Computed values

DFT-HSE06 gives an As dangling bond (backed by one Al, one Ga and one In) with added F near the interface of Al2O3 on As-terminated In0.5Ga0.5As(001) (bottom As-terminated (001) In0.5Ga0.5As/Al2O3 interface #2, site 0.8 Å into In0.5Ga0.5As) (remark: one site in one model; a lower structure may be missing; the passivant doesn't stay bonded at the defect; the defect moves or rebonds away from this site; this method missed its lab check) a Fermi level position above the In0.5Ga0.5As VBM where the stable charge state changes between -1 and -2 of 0.36 eV.